Formula & Space group & System & Functional & Remark & Result \\
\hline
rutile GeO2 & P42/mnm & -0.8% uniaxial strain along [100] & LDA & - & strain-induced change in total energy 0.281 meV per atom; tension-positive uniaxial stress -1.284 GPa \\
InMn$_{3}$Ti$_{3}$Sb & No. 38 & +0.8% biaxial strain in the (001) plane & PET-OMat-S (machine-learned potential) & - & strain-induced change in total energy 1.094 meV per atom; average in-plane normal stress (+ tensile, − compressive) 1.324 GPa \\
Hg$_{2}$SSe & No. 8 & -1.2% biaxial strain in the (001) plane & Stillinger-Weber (force field) & - & strain-induced change in total energy 2.027 meV per atom; average in-plane normal stress (+ tensile, − compressive) -1.028 GPa \\
WV & No. 65 & -1% biaxial strain in the (001) plane & r²SCAN & doubtful: it includes the strain energy of another functional's geometry & strain-induced change in total energy 8.308 meV per atom \\
Ge$_{2}$SSe & No. 11 & +3.6% biaxial strain in the (001) plane, other dimensions held & rev-vdW-DF2 & - & strain-induced change in total energy 15.49 meV per atom; average in-plane normal stress (+ tensile, − compressive) 2.892 GPa \\
CdRbSb & No. 129 & +1.2% biaxial strain in the (001) plane & r²SCAN & - & strain-induced change in total energy 1.230 meV per atom; average in-plane normal stress (+ tensile, − compressive) 0.537 GPa \\
WMoO6 & P4mm & -0.75% biaxial strain in the (001) plane & PET-MAD-S 1.6 (machine-learned potential) & - & strain-induced change in total energy 1.775 meV per atom; average in-plane normal stress (+ tensile, − compressive) -2.678 GPa \\
PtIn$_{6}$Ge$_{2}$O$_{9}$ & No. 225 & +1.5% biaxial strain in the (001) plane & SevenNet-l3i5 (machine-learned potential) & - & strain-induced change in total energy 2.647 meV per atom; average in-plane normal stress (+ tensile, − compressive) 1.894 GPa \\